Computed values

an O vacancy with added F near the interface of amorphous SiO2 on amorphous InGaZnO4 (0.3 Å into the amorphous SiO2 from interface 1) was studied in r2SCAN (remark: one site in one model; a nearby site is lower; a lower state of another sort isn't counted; includes a wider rearrangement of the stack; not checked against measurements), where its Eb(F) referenced to F interstitial 3.8 Å inside a-SiO2, bound > 0, EF = EV of a-InGaZnO4 equals 3.38 eV.